First-principles data

At the ωB97X-D3(BJ) level, gaseous Y(NH2)(NEtMe)2⁻ (doublet, anion of: amidobis(ethylmethylamido)yttrium) shows a min. Y-N distance (centre to ligand) of 2.195 Å, a longest Y(center)–N(ligand) distance of 2.210 Å, a minimum bond angle θ(N–Y–N) of 107 degrees and a largest N–Y–N bond angle of 110 degrees.